DFT results

Hg3SSeTe [P3m1, #156] / Stillinger-Weber (force field) / lowest ω_opt(Γ) (< 0 if imaginary) 35.55 cm-1
GaAl3Sb3As [Pmm2, #25] / DFT (PBEsol) / ΔH_f -0.2 eV atom⁻¹
CaCdPH [R-3m, #166] / r2SCAN meta-GGA / calculated density 4.061 g/cm3 / average distance from each atom to its closest neighbor 2.284 Å / lattice parameter a 4.259 Å / unit cell dimension c 28.81 Å / average distance from the Cd site to its first coordination shell 1.905 Å
MgSbS2Br [C2/m, #12] / HSE06 hybrid DFT / calculated density 4.027 g/cm3 / average distance from each atom to its closest neighbor 2.536 Å / lattice parameter a 12.80 Å / cell length b 3.826 Å / unit cell dimension c 9.772 Å / β angle of the conventional unit cell 91.61 °
CaCd2La [Fm-3m, #225] / r2SCAN meta-GGA / bulk modulus K 43 GPa
Be2Zn3SSe4 [R3m, #160] / r2SCAN+rVV10 / volume 20 Å3/atom
Ba2Y2AsP [Imma, #74] / DFT (PBEsol) (remark: without LO-TO splitting) / top zone-centre optical mode 240 cm-1
H4SnP2F2 [C2/m], -3% biaxial strain in the (001) plane / rVV10 / calculated energy gap 1.0 eV
BaSrTe2 [R-3m], +1.5% uniaxial strain along [11-20] / HSE06 hybrid DFT / lowest ω_opt(Γ) (< 0 if imaginary) 75.83 cm-1
cubic CdSe [F-43m, #216], -1.5% uniaxial strain along [111] / HSE06 hybrid DFT / calculated E_g (direct) 1.463 eV; vs measured: unstrained CdSe (zincblende, F-43m): band gap = 1.7 eV (300 K)
MgCd6Se6Te [R3m, #160] / DFT (PBEsol) / ΔH_f -0.6 eV atom⁻¹
Ba2AsTaO6 [Fm-3m] / r2SCAN+rVV10 / m_e* 0.70 mₑ
Cs2AuAs [Cmcm, #63] / MACE-MPA-0 (machine-learned potential) (remark: doubtful: it relaxed to a cell whose proportions differ from the given one's by over 8%) / bulk modulus K 17 GPa
BaSrCa2N8 [P2, #3] / SevenNet-l3i5 (machine-learned potential) / isotropic shear modulus μ (Hill approximation) 20.64 GPa / aggregate Young's modulus Y (VRH) 53.20 GPa / highest Gamma-point phonon wavenumber of the calculated cell 1661 cm-1 / formation energy referenced to the C2 phases of SrCaN4 and BaCaN4 6.685 meV/atom / Poisson's ratio from the Hill-averaged bulk and shear moduli 0.289 / isotropic aggregate V_P 4.313 km s⁻¹
Sc4HfTiIr6 [C2/m, #12] / SG4 / volume 16 Å3/atom
PtAg3 [Pm-3m, #221] / r2SCAN meta-GGA / volume 17 Å3/atom
NaHf2N3 [P-3m1, #164], -0.5% biaxial strain in the (0001) plane / HSE06 hybrid DFT / lattice parameter a 3.223 Å / unit cell dimension c 8.348 Å / calculated density 9.329 g/cm3 / average distance from each atom to its closest neighbor 2.219 Å / minimum distance from Na to its nearest neighbors 2.573 Å / longest Na bond length in the first coordination shell 2.573 Å
BaPd2Zn [R-3m, #166] / r2SCAN meta-GGA / ρ × λ parallel to the c axis 29.89 10⁻¹⁶ Ω m²
V2SiGe [P21, #4] / PET-OMAD-S (machine-learned potential) / isotropic shear modulus μ (Hill approximation) 79.81 GPa / aggregate Young's modulus Y (VRH) 207.2 GPa / highest Gamma-point phonon wavenumber of the calculated cell 439.4 cm-1 / formation energy referenced to the P213 phases of VGe and VSi 6.463 meV/atom / Poisson's ratio from the Hill-averaged bulk and shear moduli 0.298 / isotropic aggregate V_P 6.660 km s⁻¹
LiRuF6 [P312, #149], +1.2% biaxial strain in the (0001) plane / SevenNet-l3i5+D3(BJ) (machine-learned potential) / lowest ω_opt(Γ) (< 0 if imaginary) 109.6 cm-1
Ca2Cu2SiGe [P-6m2] / PET-OMAD-S (machine-learned potential) / volume 20 Å3/atom
Sc2C [Fd-3m, #227] / optB88-vdW / electronic DOS in a window of about ±0.4 eV centered on the Fermi energy 0.776 states/eV per atom
Ti3Ir2ZnGaAl2 [Amm2, #38] / HSE06 hybrid DFT / calculated energy gap 0.0 eV
SnO2 [P21, #4] / HSE06 hybrid DFT / calculated E_g (direct) 3.768 eV; vs measured: SnO2 (rutile, P42/mnm): band gap = 3.6 eV (single crystal)